DFT results

| compound | case | functional | remark | result |
|---|---|---|---|---|
| Si(100)-(2×1), with one Cl on each dimer atom | etch step (*Si)GeCl3 → *SiCl + GeCl2(g) (GeCl2 leaving; once the site has reacted with 2 Cl2; Ge in place of the reacting Si atom), 1.18 nm² cell | r²SCAN+rVV10 | includes the strain of a crowded layer | length of the new Si-Cl bond in the product 2.05 Å |
| Si0.5Ge0.5(100), with OH on each dimer's Si and H on its Ge, on alternate sides of the row | etch step (*Ge)2(*GeH)Si(OH) + HCl(g) → (*Ge)2(*GeH)SiCl + H2O(g) (HCl replacing OH), at the Si that starts bonded to O at 1.66, Ge at 2.39, Ge at 2.39 and Ge at 2.46 Å, whose 1.66 Å bond breaks, 1.22 nm² cell | r²SCAN+rVV10 | one random arrangement of the alloy | length of the new Si-Cl bond in the product 2.08 Å |
| α-cristobalite SiO2(101) with 4.9 Si-H per nm² | etch step (*O)3SiH + HCl(g) → (*O)2SiHCl + *OH (HCl breaking the Si-O back bond), 1.63 nm² cell | r²SCAN+rVV10 | - | length of the new Si-Cl bond in the product 2.06 Å; length of the new O-H bond in the product 0.96 Å |